[RPBE + transition-state theory with r2SCAN vibrations] Ni2Si (Pnma), stoichiometric crystal (remark: the same calculation in r2SCAN missed its lab check on diffusion in compounds; a lower path may exist): activation energy for net-transport (not tracer) diffusion of Ni along the a axis at 300 °C = 1.98 eV, log₁₀(D_a / cm² s⁻¹) for net Ni transport at 100 °C (non-tracer) = -28.5, log₁₀(D_a / cm² s⁻¹) for net Ni transport at 300 °C (non-tracer) = -19.2, log₁₀(D_a / cm² s⁻¹) for net Ni transport at 400 °C (non-tracer) = -16.6
[transition-state theory on r2SCAN+rVV10] bare Cu(111), reaction RuO4 → RuO3* + O* at a full inhibitor layer of 1,3-dimethylimidazol-2-ylidene (bound by IMe → C5H7N2* + ½ H2; 3.4 per nm²), 1.48 nm² cell, gas at 10 Pa (remark: not checked against measurements; the inhibitors move aside, over an unknown barrier; the product can fall back, so it assumes a further step that takes 1 s; with estimated vibrations): log10(r_net / s⁻¹) per site at 150 °C, competing reactions neglected = -2.1, log10(r_net / s⁻¹) per site at 250 °C, competing reactions neglected = -1.6, log10(r_net / s⁻¹) per site at 350 °C, competing reactions neglected = -1.2
[HSE06-D3(BJ)//r2SCAN+rVV10] amorphous AlOF, reaction Al(NMe2)3* → Al vacancy + Al(NMe2)3(g) at a top Al atom (originally bonded to 4 F and 2 O), in a rebuilt form of the surface, 1.39 nm² cell (remark: not checked against measurements; a state may be metastable; one site of one small amorphous model): ΔE_des of the etch product = 3.79 eV
[DFT-HSE06] Si vacancy defect near the (001) Si/Si3N4 interface, 1.1 Å into the Si from interface 2, at a site bonded to 2 N + 2 Si (remark: one site in one model; this method missed its lab check): isotropic hyperfine coupling constant A_iso of the 29Si nucleus with the most spin density, charge state +1 = -233.9 MHz
[B2GP-PLYP-D3(BJ)//ωB97X-D3(BJ)] the gas-phase dissociative electron attachment e⁻ + SiMe2(OH)2 → SiMe(OH)2 + CH3⁻ (remark: not checked against measurements): E_th (thermochemical, 0 K) = 4.01 eV
[DFT-HSE06] C on O's site in a stack of monoclinic HfO2(010) between TiN(001) electrodes with 3.7 more O per nm², 2.2 Å from the electrode's outer plane at interface 1, at a site bonded to 2 Hf + 1 Ti, 9.4×10¹³ per cm² (remark: one site in one model; only its sign was checked against measurements): electron injection barrier shift (positive = EWF increase) = 0.30 eV
[ωB97M-V/SMD//B3LYP-D4] aqueous oxidation of the Si-Si bond of Si(OSiH3)2(SiH3)-SiH3 (a cluster model of silicon under its native oxide) by peracetic acid, 3 further explicit waters, etchant at 1 mol/L, multistep oxidation (remark: this method missed its lab check): maximum Gibbs energy rise from the reactants or any minimum to a later transition state at 25 °C = 88.1 kJ mol⁻¹, per-bond log10 TST rate (rate in s⁻¹) for 1 M etchant at T = 25 °C = -2.6, log10 k_Eyring (second order, per bond, k in L mol⁻¹ s⁻¹, dilute limit, 25 °C) = -2.6
[ωB97M-V/SMD//B3LYP-D4] hydrolysis of the Ge-Ge bond in GeH2(OH)-GeH3 (a cluster model of germanium) in aqueous solution, 3 further explicit waters, in pure water, direct path with no adduct (remark: this method missed its lab check): ΔG(separated reactants → reactant complex) at 25 °C = 17.3 kJ mol⁻¹, ΔG(TS1) vs. separated reactants (Ge-O forms, Ge-Ge breaks, H transfer, 25 °C) = 146.6 kJ mol⁻¹, ΔG(INT) relative to isolated reactants (bond cleaved, new group on central atom, T = 25 °C) = 133.9 kJ mol⁻¹, ΔG_PC relative to isolated reactants (T = 25 °C) = 9.5 kJ mol⁻¹
[rev-vdW-DF2] overlayer of CHC species on the ScSi(010) slab terminated by both Sc and Si atoms (bulk axes c < a < b), 1.16 nm² cell: work function for an areal density of 0.9 adsorbates per nm² = 3.23 eV, average Bader charge per adsorbate at a coverage of 0.9 nm⁻² = -1.96 e, work function for an areal density of 1.7 adsorbates per nm² = 3.47 eV, average Bader charge per adsorbate at a coverage of 1.7 nm⁻² = -2.00 e, work function for an areal density of 2.6 adsorbates per nm² = 3.68 eV, average Bader charge per adsorbate at a coverage of 2.6 nm⁻² = -1.53 e
[CCSD(T)//ωB97X-D3(BJ)] electron-impact fragmentation of CrO2Cl(NH2) gas into the anion CrO2Cl⁻ and the cation NH2⁺ (remark: not checked against measurements; some of this molecule's thresholds have a large triples correction): E_th (thermochemical, 0 K) = 11.11 eV
[vdW-DF2] HCHO adsorbed on bare Ir(111), coverage 0.98 per nm², intact (remark: the same calculation in r2SCAN+rVV10 missed its lab check; at best metastable, as a reacted form is lower in r2SCAN+rVV10): adsorption energy, negative when adsorption is favourable = -0.37 eV
[transition-state theory on rev-vdW-DF2//r2SCAN+rVV10] hydroxylated m-ZrO2(-111) surface (4.5 bridging OH/nm²), reaction OH* + AcOH → OAc* + H2O (AcOH = acetic acid), 1.33 nm² cell, gas at 10 Pa (remark: this method missed its lab check on sticking probabilities; an upper limit; includes a rearrangement of the surface; no saddle was found; the product isn't quite the equation's): log10(r_net / s⁻¹) per site at 150 °C, competing reactions neglected = 4.5, log10(r_net / s⁻¹) per site at 250 °C, competing reactions neglected = 4.5, log10(r_net / s⁻¹) per site at 350 °C, competing reactions neglected = 4.4, log10(r_net / s⁻¹) per site at 450 °C, competing reactions neglected = 4.4